DFT results

GeSi2 (P3m1) (+2.4% uniaxial strain along [0001]) was studied in MS1, where its elastic strain energy equals 7.686 meV per atom and its σ (uniaxial, tension positive) equals 4.714 GPa. Pb3Sn2S4Se (R3m) (+1.6% biaxial strain in the (0001) plane, other dimensions held) was studied in PET-OMAD-S (machine-learned potential), where its elastic strain energy equals 4.603 meV per atom and its ⟨σ<sub>∥</sub>⟩ (tension positive) equals 1.773 GPa. sanmartinite (ZnWO<sub>4</sub>) (+2% uniaxial strain along [010]) was studied in PBEsol, where its elastic strain energy equals 1.787 meV per atom and its σ (uniaxial, tension positive) equals 2.561 GPa. Within PBEsol, Ca1 Cd1 S4 Zn2 (Amm2) (+1.5% uniaxial strain along [100]) is found to have an elastic strain energy of 0.947 meV per atom and a σ (uniaxial, tension positive) of 0.873 GPa. famatinite-type Cu<sub>3</sub>AsSe<sub>4</sub> (+1.6% uniaxial strain along [001]) was studied in HSE06, where its elastic strain energy equals 0.808 meV per atom and its σ (uniaxial, tension positive) equals 0.756 GPa. Within PBEsol+D3, Al2 As3 B1 (Imm2) (+1% biaxial strain in the (100) plane) is found to have an elastic strain energy of 2.476 meV per atom and a ⟨σ<sub>∥</sub>⟩ (tension positive) of 2.114 GPa. Al1 Co1 Mn2 (F-43m) (-1.5% biaxial strain in the (110) plane) was studied in HSE06, where its elastic strain energy equals 5.619 meV per atom and its ⟨σ<sub>∥</sub>⟩ (tension positive) equals -4.657 GPa. Within r2SCAN, Ba1 Cu2 O2 (I4<sub>1</sub>/amd) (+4.5% shear strain between [001] and [100]) is found to have an elastic strain energy of 1.945 meV per atom and a stress in shear of 0.845 GPa. Ge3 Si1 Sn4 (Cm) (+1% uniaxial strain along [001]) was studied in GFN1-xTB (tight binding), where its elastic strain energy equals -14.56 meV per atom and its σ (uniaxial, tension positive) equals 0.399 GPa. Within PET-OMat-S (machine-learned potential), CaAgZnSi2 (I-4m2) (+1.5% biaxial strain in the (001) plane) is found to have an elastic strain energy of 3.174 meV per atom and a ⟨σ<sub>∥</sub>⟩ (tension positive) of 1.746 GPa. Within PET-MAD-S 1.6 (machine-learned potential), Cd1 S1 Se1 Zn1 (P3m1) (-0.8% biaxial strain in the (0001) plane) is found to have an elastic strain energy of 1.011 meV per atom and a ⟨σ<sub>∥</sub>⟩ (tension positive) of -0.847 GPa. I3 Rb2 Tl1 (Immm) (-1.5% biaxial strain in the (001) plane) was studied in LDA, where its elastic strain energy equals 1.666 meV per atom and its ⟨σ<sub>∥</sub>⟩ (tension positive) equals -0.436 GPa. Within vdW-DF2, Ga4TeS3 (P3m1) (-1.5% biaxial strain in the (0001) plane) is found to have an elastic strain energy of 3.745 meV per atom and a ⟨σ<sub>∥</sub>⟩ (tension positive) of -1.432 GPa. Al4 Sr1 Y1 (F-43m) (-1% biaxial strain in the (110) plane) was studied in PET-OMAD-S (machine-learned potential), where its elastic strain energy equals 1.937 meV per atom and its ⟨σ<sub>∥</sub>⟩ (tension positive) equals -1.412 GPa. Ca1 O4 W1 (I4<sub>1</sub>/a) (+2% uniaxial strain along [001]) was studied in AM05, where its elastic strain energy equals 1.364 meV per atom and its σ (uniaxial, tension positive) equals 1.879 GPa. Al2 In2 N3 P1 (Cm) (+1.5% uniaxial strain along [001], other dimensions held) was studied in PBEsol, where its elastic strain energy equals 2.147 meV per atom and its σ (uniaxial, tension positive) equals 3.030 GPa. B1 CdS (-1% uniaxial strain along [111]) was studied in PBEsol, where its elastic strain energy equals 0.569 meV per atom and its σ (uniaxial, tension positive) equals -0.895 GPa. Within MACE-MPA-0 (machine-learned potential), Cd1 In1 Li1 Se3 (Cm) (-1.2% biaxial strain in the (001) plane) is found to have an elastic strain energy of 1.289 meV per atom and a ⟨σ<sub>∥</sub>⟩ (tension positive) of -0.619 GPa. Ga1 In1 S1 Se1 (P6<sub>3</sub>mc) (+0.75% shear strain between [1-100] and [0001]) was studied in rVV10, where its elastic strain energy equals 0.036 meV per atom and its stress in shear equals 0.058 GPa. Within MACE-MPA-0 (machine-learned potential), InGaZnO4 (R3m) (-3% biaxial strain in the (11-20) plane) is found to have an elastic strain energy of 14.58 meV per atom and a ⟨σ<sub>∥</sub>⟩ (tension positive) of -6.246 GPa. Ba2 S1 Se1 (R-3m) (-2.4% uniaxial strain along [0001]) was studied in PET-OMAD-S+D3(BJ) (machine-learned potential), where its elastic strain energy equals 2.230 meV per atom and its σ (uniaxial, tension positive) equals -0.885 GPa. As1 Ga2 Sb1 (Cm) (+3% uniaxial strain along [100], other dimensions held) was studied in PBEsol, where its elastic strain energy equals 8.119 meV per atom and its σ (uniaxial, tension positive) equals 3.332 GPa. γ-TeO<sub>2</sub> (-2.4% uniaxial strain along [100]) was studied in AM05, where its elastic strain energy equals 1.732 meV per atom and its σ (uniaxial, tension positive) equals -1.145 GPa. Ga6 In1 P7 (Imm2) (+2.4% biaxial strain in the (001) plane) was studied in PBEsol, where its elastic strain energy equals 9.312 meV per atom and its ⟨σ<sub>∥</sub>⟩ (tension positive) equals 2.906 GPa. B2 N1 P1 (P-4m2) (+2% biaxial strain in the (001) plane) was studied in r2SCAN, where its elastic strain energy equals 10.51 meV per atom and its ⟨σ<sub>∥</sub>⟩ (tension positive) equals 9.625 GPa. Ge5 N8 Sn1 (F-43m) (+1.6% biaxial strain in the (001) plane) was studied in BEEF-vdW, where its elastic strain energy equals 4.711 meV per atom and its ⟨σ<sub>∥</sub>⟩ (tension positive) equals 4.412 GPa. Within PBEsol, Ge1 S1 Se1 Sn1 (R3m) (+1.5% biaxial strain in the (0001) plane) is found to have an elastic strain energy of 2.739 meV per atom and a ⟨σ<sub>∥</sub>⟩ (tension positive) of 1.332 GPa. Within Tersoff (force field), C1 Si1 (Imm2) (+1.5% biaxial strain in the (010) plane) (remark: doubtful: it relaxed to a cell whose proportions differ from the given one's by over 8%) is found to have an elastic strain energy of 7.387 meV per atom and a ⟨σ<sub>∥</sub>⟩ (tension positive) of 7.482 GPa. wolframite-type MgWO4 (P2/c) (+2% biaxial strain in the (001) plane, other dimensions held) was studied in PET-OMAD-S (machine-learned potential), where its elastic strain energy equals 7.950 meV per atom and its ⟨σ<sub>∥</sub>⟩ (tension positive) equals 5.475 GPa. Within MACE-MPA-0 (machine-learned potential), Cu2 Ge1 S2 Se1 (Imm2) (+0.5% biaxial strain in the (001) plane) is found to have an elastic strain energy of 0.224 meV per atom and a ⟨σ<sub>∥</sub>⟩ (tension positive) of 0.363 GPa. Ni1 V1 (P2<sub>1</sub>/m) (+0.8% uniaxial strain along [010]) was studied in MEAM (force field), where its elastic strain energy equals 0.689 meV per atom and its σ (uniaxial, tension positive) equals 2.216 GPa. In2 N7 Sc3 Y2 (R3m) (-3% biaxial strain in the (0001) plane) was studied in PET-OMat-S (machine-learned potential), where its elastic strain energy equals 29.83 meV per atom and its ⟨σ<sub>∥</sub>⟩ (tension positive) equals -13.00 GPa.